Computed values

Ni2Al3 intermetallic in P-3m1, vacancy-mediated zirconium diffusion, substitutional on the Al site, paired with V_Al by optB86b-vdW on r²SCAN geometries (remark: not checked against measurements; an upper bound; activation energies built on it missed their lab check) → migration barrier (within the (001) plane) 1.36 eV, upper bound on the migration barrier (in all three dimensions) 1.67 eV, top of the highest hop in which the guest moves (above the lowest guest-vacancy pair) 0.48 eV
interstitial H diffusion along the (10-12) twin boundary in WC-type TaN by PBEsol (remark: not checked against measurements) → migration barrier (along [1-210]) 0.54 eV, migration barrier (along [10-1-1]) 2.31 eV, migration barrier in the easiest direction minus the bulk's -1.13 eV, migration barrier in the easiest direction minus the bulk's, plus the segregation energy -2.46 eV
diffusion of the Ni vacancy along the (101) twin boundary in MnP-type NiSi by PBEsol (remark: not checked against measurements) → migration barrier (along [010]) 0.60 eV, migration barrier (along [-101]) 1.04 eV, migration barrier in the easiest direction minus the bulk's -1.42 eV, migration barrier in the easiest direction minus the bulk's, plus the segregation energy -1.41 eV
TiSi2 (titanium disilicide) in Cmcm, vacancy-mediated palladium diffusion, replacing titanium, paired with a titanium vacancy, with a < c < b by RPBE on r²SCAN geometries (remark: not checked against measurements; activation energies built on it missed their lab check) → migration barrier (along [001]) 3.81 eV, upper bound on the migration barrier (within the (010) plane) 4.43 eV, upper bound on the migration barrier (in all three dimensions) 5.64 eV, top of the highest hop in which the guest moves (above the lowest guest-vacancy pair) 3.81 eV
diffusion of the pair of substitutional Ru and a vacancy on Ni sites along the Σ5 (310)[001] symmetric tilt grain boundary in CsCl-type NiAl by RPBE (remark: not checked against measurements; a lower path may exist) → migration barrier (along [001]) 2.36 eV, migration barrier (along [1-30]) 3.92 eV, migration barrier in the easiest direction minus the bulk's -0.78 eV, migration barrier in the easiest direction minus the bulk's, plus the segregation energy -1.08 eV
Ti2N (dititanium nitride) in P4_2/mnm, vacancy-mediated vanadium diffusion, substitutional on the Ti site, paired with V_Ti by r2SCAN (remark: not checked against measurements; activation energies built on it missed their lab check) → migration barrier (in all three dimensions) 2.73 eV, top of the highest hop in which the guest moves (above the lowest guest-vacancy pair) 2.73 eV
diffusion of the Co self-interstitial along the coincidence interface of Si-terminated CoSi2(111) with N-terminated WC-type TaN(0001), domain-matched at 7:12 surface unit cells, 10.9° twist, TaN carrying strains of -2.2% and -2.2% by PBEsol (remark: the same calculation in r2SCAN missed its lab check; an idealized interface; not relaxed in its magnetic state; a lower structure may exist; the clean interface may be only metastable) → migration barrier (along [-101]) 1.80 eV, migration barrier (along [1-21]) 1.80 eV, migration barrier in the easiest direction minus the bulk's -0.78 eV, migration barrier in the easiest direction minus the bulk's, plus the segregation energy -0.90 eV
diffusion of the pair of substitutional Ta and a vacancy on Al sites along the Σ3 (111)[1-10] symmetric tilt grain boundary in CsCl-type IrAl by r2SCAN (remark: not checked against measurements) → migration barrier (along [1-10]) 2.42 eV, migration barrier (along [11-2]) 2.42 eV, migration barrier in the easiest direction minus the bulk's -1.95 eV, migration barrier in the easiest direction minus the bulk's, plus the segregation energy -2.30 eV
Nb2N in P-31m, Ir migration by the interstitial mechanism by PBEsol on r²SCAN geometries (remark: not checked against measurements; a lower, disordered structure isn't counted) → migration barrier (within the (001) plane) 0.65 eV, migration barrier (in all three dimensions) 1.96 eV, solution energy at the highest saddle (against bulk Ir) 6.73 eV
diffusion of the pair of substitutional S and a vacancy on Si sites along the Σ3 (111)[1-10] symmetric tilt grain boundary in fluorite NiSi2 by PBEsol (remark: not checked against measurements) → migration barrier (along [1-10]) 1.68 eV, migration barrier (along [11-2]) 1.68 eV, migration barrier in the easiest direction minus the bulk's 0.28 eV, migration barrier in the easiest direction minus the bulk's, plus the segregation energy 0.16 eV
diffusion of the O self-interstitial along the (101) twin boundary in monoclinic HfO2, q = -2 by DD-PBE0 (remark: the same calculation in r2SCAN missed its lab check; no finite-size charge correction) → migration barrier (along [010]) 0.74 eV, migration barrier (along [-101]) 0.58 eV, migration barrier in the easiest direction minus the bulk's 0.34 eV
diffusion of the N self-interstitial along the Σ13 (510)[001] symmetric tilt grain boundary in rock-salt TiN by RPBE (remark: not checked against measurements; may depend on the cell's width) → migration barrier (along [1-50]) 3.84 eV, migration barrier in the easiest direction minus the bulk's 0.49 eV, migration barrier in the easiest direction minus the bulk's, plus the segregation energy -3.84 eV
TiC (titanium carbide) in Fm-3m, vacancy-mediated osmium diffusion, substitutional on the C site, paired with V_C by r2SCAN (remark: not checked against measurements; an upper bound; activation energies built on it missed their lab check) → migration barrier (in all three dimensions) 2.02 eV, top of the highest hop in which the guest moves (above the lowest guest-vacancy pair) 0.89 eV
diffusion of the interstitial N along the (114)[1-10] symmetric tilt grain boundary in C11b MoSi2 by RPBE (remark: not checked against measurements) → migration barrier (along [1-10]) 1.52 eV, migration barrier (along [22-1]) 1.52 eV, migration barrier in the easiest direction minus the bulk's 0.65 eV, migration barrier in the easiest direction minus the bulk's, plus the segregation energy -1.59 eV
IrO2 (iridium oxide) in P4_2/mnm, vacancy-mediated chromium diffusion, substitutional on the Ir site, paired with V_Ir by optB86b-vdW on r²SCAN geometries (remark: not checked against measurements; activation energies built on it missed their lab check) → migration barrier (in all three dimensions) 4.22 eV, top of the highest hop in which the guest moves (above the lowest guest-vacancy pair) 2.98 eV
WSi2 in I4/mmm, V migration by the interstitial mechanism by PBEsol on r²SCAN geometries (remark: not checked against measurements) → migration barrier (within the (001) plane) 0.87 eV, migration barrier (in all three dimensions) 1.92 eV
MgO (magnesium oxide), migration of the platinum interstitial, path: the lowest for long-range travel, charge +2 by PBEsol (remark: not checked against measurements) → migration barrier 0.77 eV, migration volume (positive if pressure raises the barrier) -1.0 Å³, slope of the migration barrier with tensile biaxial strain in the (001) plane (minimum over orientations) -78 meV/%, slope of the migration barrier with tensile biaxial strain in the (001) plane (maximum over orientations) 88 meV/%, slope of the migration barrier with tensile strain under uniaxial stress along [110] (minimum over orientations) -43 meV/%, slope of the migration barrier with tensile strain under uniaxial stress along [110] (maximum over orientations) 108 meV/%
IrSi (iridium monosilicide) in Pnma, migration of the molybdenum interstitial, b is the shortest and c the longest lattice vector by RPBE on r²SCAN geometries (remark: not checked against measurements) → migration barrier (along [010]) 1.46 eV, migration barrier (in all three dimensions) 1.63 eV, solution energy at the highest saddle (against bulk Mo) 4.27 eV
ScAl intermetallic in Pm-3m, vacancy-mediated manganese diffusion, substitutional on the Al site, paired with V_Al by RPBE on r²SCAN geometries (remark: not checked against measurements; the whole cell distorts, so it may depend on the cell's size; an upper bound; activation energies built on it missed their lab check) → migration barrier (in all three dimensions) 2.46 eV, top of the highest hop in which the guest moves (above the lowest guest-vacancy pair) 1.41 eV
OsAl intermetallic in Pm-3m, vacancy-mediated silicon diffusion, substitutional on the Al site, paired with V_Al by r2SCAN (remark: not checked against measurements; an upper bound; activation energies built on it missed their lab check) → migration barrier (in all three dimensions) 3.89 eV, top of the highest hop in which the guest moves (above the lowest guest-vacancy pair) 3.38 eV
PtAl2 in Fm-3m, Ag migration by the vacancy mechanism, on Al's site, paired with a vacancy of Al by r2SCAN (remark: not checked against measurements; activation energies built on it missed their lab check) → migration barrier (in all three dimensions) 1.03 eV, top of the highest hop in which the guest moves (above the lowest guest-vacancy pair) 0.59 eV
Ni2Si in Pnma, K migration by the vacancy mechanism, on Ni's site, paired with a vacancy of Ni, axes b < a < c by r2SCAN (remark: not checked against measurements; an upper bound; activation energies built on it missed their lab check) → migration barrier (along [010]) 1.96 eV, upper bound on the migration barrier (in all three dimensions) 2.01 eV, top of the highest hop in which the guest moves (above the lowest guest-vacancy pair) 1.89 eV
CoSi2 (cobalt disilicide) in Fm-3m, vacancy-mediated iridium diffusion, starting from an Ir_Si–V_Si pair, whose minimum-energy arrangement puts Ir on the Co sublattice by RPBE on r²SCAN geometries (remark: not checked against measurements; an upper bound; a lower path may be missing; activation energies built on it missed their lab check) → migration barrier (in all three dimensions) 2.11 eV, top of the highest hop in which the guest moves (above the lowest guest-vacancy pair) 1.02 eV
Pd2Si (palladium silicide) in P-62m, migration of the osmium interstitial by optB86b-vdW on r²SCAN geometries (remark: not checked against measurements; the whole cell distorts, so it may depend on the cell's size) → migration barrier (within the (001) plane) 2.30 eV, migration barrier (in all three dimensions) 3.14 eV, solution energy at the highest saddle (against bulk Os) 4.15 eV, migration barrier as a true interstitial, never resting on a host atom's site 2.87 eV
RuSi (ruthenium monosilicide) in Pm-3m, vacancy-mediated zinc diffusion, substitutional on the Ru site, paired with V_Ru by r2SCAN (remark: not checked against measurements; an upper bound; activation energies built on it missed their lab check) → migration barrier (in all three dimensions) 3.80 eV, top of the highest hop in which the guest moves (above the lowest guest-vacancy pair) 1.14 eV
diffusion of the interstitial O along the Σ11 (113)[1-10] symmetric tilt grain boundary in L12 Al3Sc by r2SCAN (remark: not checked against measurements) → migration barrier (along [1-10]) 1.08 eV, migration barrier (along [33-2]) 1.53 eV, migration barrier in the easiest direction minus the bulk's 0.49 eV, migration barrier in the easiest direction minus the bulk's, plus the segregation energy -0.65 eV
theta-alumina, migration of the beryllium interstitial, path: the lowest for long-range travel along one line, charge +2 by PBEsol (remark: not checked against measurements) → migration barrier 0.68 eV
cubic BAs in F-43m, C migration by the interstitial mechanism, path: the lowest for long-range travel, charge 0 by HSE06 (remark: a change of spin could lower the barrier; not checked against measurements) → migration barrier 1.08 eV, migration volume (positive if pressure raises the barrier) 0.6 Å³, slope of the migration barrier with tensile biaxial strain in the (001) plane (minimum over orientations) -55 meV/%, slope of the migration barrier with tensile biaxial strain in the (001) plane (maximum over orientations) 87 meV/%, slope of the migration barrier with tensile strain under uniaxial stress along [110] (minimum over orientations) -99 meV/%, slope of the migration barrier with tensile strain under uniaxial stress along [110] (maximum over orientations) 63 meV/%